{"compound": "Hf2NbGa", "space_group": "Cmcm", "method": "DFT (PBEsol)", "remark": "without LO-TO splitting", "highest-frequency Γ mode without LO–TO splitting [cm⁻¹]": 201}
{"compound": "Mg2Pd6B", "space_group": "Fm-3m", "system": "-1.5% uniaxial strain along [110]", "method": "SevenNet-l3i5 (machine-learned potential)", "total energy per atom referenced to zero strain [meV atom⁻¹]": 1.016, "σ_uniaxial (tensile > 0) [GPa]": -1.482}
{"compound": "Fe3Co4Ge", "space_group": "P4/mmm, #123", "method": "PET-OMat-S (machine-learned potential)", "remark": "without LO-TO splitting", "highest-frequency Γ mode without LO–TO splitting [cm⁻¹]": 284}
{"compound": "HfTiBr6", "space_group": "Fm-3m, #225", "method": "TPSS", "remark": "not the ground state", "D(E) averaged from about 0.2 eV below to about 0.2 eV above E_F [states/eV per atom]": 0.622, "spin polarization near the Fermi level [%]": 99.88, "maximum site-projected spin moment [μB]": 1.473}
{"compound": "Sc4FeZn", "space_group": "P4/mmm, #123", "system": "in the Ti4FeZn lattice", "method": "DFT (PBEsol)", "avg. NN distance r_NN [angstrom]": 2.565, "average first-shell bond length around the Sc site [angstrom]": 2.817}
{"compound": "SmSF", "space_group": "P4/nmm, #129", "system": "at 12 GPa", "method": "mTASK", "net magnetization [μ_B/atom]": 1.67}
{"compound": "CdMg5", "space_group": "P-62m, #189", "method": "DFT (r2SCAN)", "mean atomic volume [Å^3/atom]": 21.7}
{"compound": "GaHfZr2N4", "space_group": "P2/m", "method": "hybrid DFT (HSE06)", "wavenumber of the lowest-lying optical phonon at the Brillouin zone centre (negative if imaginary) [cm⁻¹]": 97.05}
{"compound": "Sb2AlNAs2", "space_group": "P-3m1, #164", "method": "hybrid DFT (HSE06)", "theoretical bandgap [eV]": 0.00}
{"compound": "Ca4PbBi2O2", "space_group": "Pmm2, #25", "method": "TPSSh", "theoretical smallest direct gap [eV]": 1.448}
{"compound": "cubic LaH2", "method": "LDA (VWN)", "D(E) averaged from about 0.2 eV below to about 0.2 eV above E_F [states/eV per atom]": 0.334, "average Fermi velocity [10⁵ m/s]": 4.875}
{"compound": "RbAgBr3", "space_group": "I4/m, #87", "system": "under uniaxial strain of +3% in the [100] direction", "method": "hybrid DFT (HSE06)", "theoretical bandgap [eV]": 0.00}